We ran r2SCAN+rVV10 on KCl(100)/SiB<sub>3</sub>(100) and found that its work of separation is 0.438 J/m², its shortest distance across is 1.93 Å and its interface dipole is -2.62 eV.
We ran r2SCAN+rVV10 on Hf(CN2)2 (Pbcn) (partner: Cu(001), face: (1 0 0)) (remark: relaxed again to a b axis 9% shorter than its try's) and found that its work of adhesion to Cu(001) by r2SCAN+rVV10 is 0.88 J/m².
We ran the RPA on the rivals' mixture (on r2SCAN's orbitals) on Ta2N3F (P-1) and found that its energy above the rivals' mixture by the RPA is 23 meV per atom.
When the Ge/Ga<sub>0.75</sub>Al<sub>0.25</sub>As heterojunction grown on GaAs(110) is calculated with HSE06 with spin–orbit coupling (remark: this method failed a lab check: barrier for electrons), the electron barrier from the first layer into the second is 0.176 eV.